DFT results

We ran RPBE ΔSCF on r²SCAN+rVV10 geometries on a surface Ir atom (bonded to 9 Ir, and to O of the adsorbate; 1.2 Å below the adsorbate-free surface's top heavy atom) beside reacted H2O2 (split into 2 × OH (on Ir)) on Ir(111) surface with a 1/4 ML (2×2) oxygen overlayer in fcc hollow sites (coverage = 0.98/nm2) (remark: other products may be lower) and found that its core-level Ir 4f7/2 binding energy (from the Fermi level, calibrated to one measured line) is 60.67 eV and its core-level Ir 4f7/2 binding-energy shift (relative to the substrate's own line) is -0.14 eV.